DFT results

- AlNbO4 (space group Cmmm), +2% biaxial strain in the (100) plane, other dimensions held: TM strain energy E$_s$ 14.36 meV atom⁻¹, mean in-plane normal stress in the tension-positive convention 11.07 GPa
- Mg$_3$STe$_2$ (space group P-3m1, No. 164), +2% (10-10) biaxial strain: GGA-PBEsol strain energy E$_s$ 6.186 meV atom⁻¹, mean in-plane normal stress in the tension-positive convention 2.104 GPa
- anatase titanium dioxide, +2% (100) biaxial strain: PET-MAD-S 1.6 (machine-learned potential) strain energy E$_s$ 7.184 meV atom⁻¹, mean in-plane normal stress in the tension-positive convention 4.863 GPa
- NaLiBe2Sb2 (space group P-3m1), +1.2% uniaxial strain along [11-20]: PET-OMAD-S (machine-learned potential) strain energy E$_s$ 0.760 meV atom⁻¹, uniaxial tensile stress (negative in compression) 1.021 GPa
- Sn$_2$ZrS$_5$Se (space group P3m1, No. 156), -1.6% (0001) biaxial strain: PET-OMat-S+D3(BJ) (machine-learned potential) strain energy E$_s$ 5.634 meV atom⁻¹, mean in-plane normal stress in the tension-positive convention -2.532 GPa
- ThAg$_2$K$_2$S$_4$ (space group C2/m, No. 12), uniaxial strain ∥ [100]: +0.8%: r²SCAN strain energy E$_s$ 0.358 meV atom⁻¹, uniaxial tensile stress (negative in compression) 0.564 GPa
- AlInPAs (space group R3m, No. 160), -1% (0001) biaxial strain: MS2 strain energy E$_s$ 2.485 meV atom⁻¹, mean in-plane normal stress in the tension-positive convention -1.659 GPa
- ZnCdMg$_2$Te$_4$ (space group P-4m2, No. 115), +3% biaxial strain in (110), no Poisson relaxation: r²SCAN strain energy E$_s$ 15.28 meV atom⁻¹, mean in-plane normal stress in the tension-positive convention 2.333 GPa
- PbHfSr$_4$O$_8$ (space group P2/m, No. 10), shear strain of +6.75% between the [001] and [010] directions: r2SCAN+SOC strain energy E$_s$ 13.79 meV atom⁻¹, shearing stress 4.294 GPa
- wurtzite-kesterite ZnAg$_2$SiS$_4$, uniaxial strain ∥ [001]: -2%: r²SCAN strain energy E$_s$ 1.362 meV atom⁻¹, uniaxial tensile stress (negative in compression) -1.026 GPa
- B$_3$PAsSb (space group P3m1, No. 156), -1.5% (0001) biaxial strain: MS-B86bl strain energy E$_s$ 7.208 meV atom⁻¹, mean in-plane normal stress in the tension-positive convention -5.331 GPa
- Sn$_4$GeTe$_5$ (space group I4, No. 79), shear strain of +3.38% between the [100] and [001] directions: LDA strain energy E$_s$ 1.687 meV atom⁻¹, shearing stress 0.549 GPa